GaAl3Ag4Se4Te4 (C2); DFT (PBE) (remark: doubtful: it includes the strain energy of another functional's geometry); mixing enthalpy with respect to I212121 AgAlSeTe and I212121 AgGaSeTe 0.537 meV atom⁻¹